Calculated properties

LDA gives tetragonal SnY₄SiS₂ (space group No. 119) (remark: doubtful: it includes the strain energy of another functional's geometry) a formation energy of -1.5 eV/atom. PET-OMat-S (machine-learned potential) predicts that hexagonal Bi₂FeZr₃Hf₃ (space group No. 189) has a formation energy of -0.3 eV/atom. PBEsol predicts that monoclinic Pt₃PdP₂Te₆ (space group No. 12) has a formation energy of -0.3 eV/atom. PBEsol gives tetragonal Al₄PdSi (space group No. 141) a formation energy of -0.3 eV/atom.